When a cubic MgAg(100)/trigonal SrGeTeO<sub>6</sub>(11-22) Schottky contact is calculated with r2SCAN+rVV10 with HSE06 band edges (remark: this method failed a lab check: a barrier's change between two metals on one substrate), the electron barrier is 0.414 eV and the hole barrier is 4.83 eV.
We ran r2SCAN+rVV10 on B1 MgO(100) covered by cubic ScNiSb(110) and found that its work of separation is 0.772 J/m², its shortest distance across is 2.27 Å and its interface dipole is 1.87 eV.
We ran r2SCAN+rVV10 on Pa-3 PtAs2(110) on Fm-3m Mg2Sn(110) and found that its work of separation is 1.65 J/m², its shortest distance across is 2.53 Å and its interface dipole is 0.913 eV.
When a monoclinic SrBiO<sub>3</sub>(011)/orthorhombic InGaN<sub>2</sub>(100) [wurtzite (11-20)] stack is calculated with r2SCAN+rVV10 with HSE06 band edges, the valence offset (film less substrate) is -0.0535 eV and the conduction offset (film less substrate) is -0.558 eV.
When R-3m KBiS2(10-14) on F-43m CdS(110) is calculated with r2SCAN+rVV10 with HSE06 band edges, the valence offset (film less substrate) is -0.223 eV and the conduction offset (film less substrate) is -0.640 eV.
When BeSiSb2 [I-42d] is calculated with r2SCAN+rVV10, the net moment is 0.00 μB per atom.
We ran r2SCAN+rVV10 on I41/amd Mo2N(001) on Fm-3m NiO(100) and found that its shortest distance across is 2.05 Å and its interface dipole is 0.902 eV.
We ran r2SCAN+rVV10 with HSE06 band edges on Fm-3m Ag(110) on P21/m Bi2In4S9(101), fit 4 (remark: this method failed a lab check: a barrier's change between two metals on one substrate) and found that its electron barrier is 0.434 eV and its hole barrier is 1.87 eV.
We ran r2SCAN+rVV10 on β-BaO<sub>2</sub>H<sub>2</sub>(001) covered by orthorhombic AlInN<sub>2</sub>(010) [wurtzite (10-10)], fit 2 and found that its work of separation is 1.42 J/m², its shortest distance across is 1.74 Å and its interface dipole is 2.75 eV.
When single-layer HfSe<sub>2</sub> in contact with IrO<sub>2</sub>(110) is calculated with r2SCAN+rVV10 with HSE06 band edges (remark: this method failed a lab check: a barrier's change between two contacts, against spectra), the electron barrier is 0.867 eV and the hole barrier is 0.269 eV.
We ran DFT (r2SCAN) on Sc5HfN5 [C2/m] and found that its net moment is 0.00 μB per atom.
We ran r2SCAN+rVV10 on tetragonal TbPO<sub>4</sub>(100) covered by hexagonal NbN(10-10) (remark: this method failed a lab check: work of separation) and found that its work of separation is 0.677 J/m².